DFT results

In the lab, CrO3 (Ama2) shows a density of 2.74 g/cm³ and a cohesive energy of 1733.6 kJ/mol (298 K). With r2SCAN+rVV10, we obtain for CrO3 (space group Ama2) a density of 3.02 g cm⁻³, a decomposition energy (negative if stable) of 43 meV atom⁻¹ and a cohesive energy Ec of 4.73 eV per atom.
With DFT-r2SCAN, we obtain for triclinic Ga2O7Si2 (space group No. 2) (spin-unpolarized) a density of 4.22 g cm⁻³ and a cohesive energy Ec of 5.74 eV per atom.
Calculations on LiTiAl6 (space group P4/mmm) with DFT-r2SCAN yield a density of 2.86 g cm⁻³, a decomposition energy (negative if stable) of -11 meV atom⁻¹, a cohesive energy Ec of 3.76 eV per atom and a total DOS at the Fermi energy of 0.28 per eV per atom.
With DFT-r2SCAN, we obtain for trigonal Ca2O3Ra (space group No. 164) a density of 5.89 g cm⁻³, a decomposition energy (negative if stable) of 133 meV atom⁻¹ and a cohesive energy Ec of 5.21 eV per atom.
With DFT-r2SCAN, we obtain for zinc-blende Ge0.5Si0.5 (space group No. 216) a density of 3.92 g cm⁻³, a decomposition energy (negative if stable) of 14 meV atom⁻¹ and a cohesive energy Ec of 4.26 eV per atom.
With DFT-r2SCAN, we obtain for Hf2Ti (space group P63/mmc) a density of 10.88 g cm⁻³, a decomposition energy (negative if stable) of 19 meV atom⁻¹, a cohesive energy Ec of 5.79 eV per atom and a total DOS at the Fermi energy of 0.69 per eV per atom.
Calculations on orthorhombic Ge2Hf (space group No. 63) with DFT-r2SCAN yield a density of 10.08 g cm⁻³, a decomposition energy (negative if stable) of -22 meV atom⁻¹, a cohesive energy Ec of 5.21 eV per atom and a total DOS at the Fermi energy of 0.26 per eV per atom.
With DFT-r2SCAN, we obtain for trigonal As2Be2Ca (space group No. 164) a density of 3.92 g cm⁻³, a decomposition energy (negative if stable) of -105 meV atom⁻¹ and a cohesive energy Ec of 3.84 eV per atom.